First-principles data

Calculations on the reaction Si-O + NH3 → Si-NH2 + H-O of one molecule with one Si-O bond in amorphous SiO₂ structure of typical density obtained via bond-switching moves (one bond chosen as representative, 1.61 Å long, coordination 4 O at the attacked Si and 2 Si at the leaving O, angle at that O 146°) with r2SCAN on r2SCAN+rVV10 geometries (remark: barely checked against measurements; the glass is a bond-switching model; other bonds change too; probably about 0.2 eV too low, to judge by coupled cluster on molecules; includes the molecule's move from another atom, where it may react more easily) yield an activation barrier (from the molecule's lowest state beside the bond) of 1.94 eV. Calculations on the reaction Si2H5* + H* → SiH2* + SiH4(g) (elimination from an adsorbed fragment; the group's SiH3 leaves with the other site's H) at neighbouring atoms of two dimers in one row (Si-Si2H5 and Si-H) on otherwise H-covered Si(001)-2×1 (2.36 nm² cell) with HSE06-D3(BJ)//r2SCAN+rVV10 (remark: not checked against measurements) yield an activation barrier of 2.54 eV and a reverse barrier (from the adsorbed products) of 1.53 eV.